SmBi₂O₄I (P4/mmm) / r²SCAN / static ε_r 27.7
C₃H₅NO₂SZn (P2₁2₁2₁) / r2SCAN and r2SCAN+rVV10 / static ε_r 5.5
BaIrF₆ (R3̄) / r2SCAN and HSE06 / static ε_r 7.5
r-BS (R3̄m) / r2SCAN and r2SCAN+rVV10 / static ε_r 6.4
La2YSbO7 (Imma) / r²SCAN / static ε_r 20.2
Fe₂MoO₄ (C2/m) / r2SCAN+U and HSE06 / static ε_r 11.9
chalcopyrite BeGeAs₂ / r²SCAN / static ε_r 12.2
tetragonal TlInTe2 (I4/mcm) / r2SCAN and r2SCAN+rVV10 / static ε_r 30.1
MgHg3S4 (P-43m) / r2SCAN and r2SCAN+rVV10 / static ε_r 16.7
CoAl₃O₆ (R3) / r2SCAN+U / static ε_r 9.6
CaAl2O4 (P21) / r²SCAN / static ε_r 8.7
SrYAgS₃ (P2₁/m) / r²SCAN / static ε_r 14.1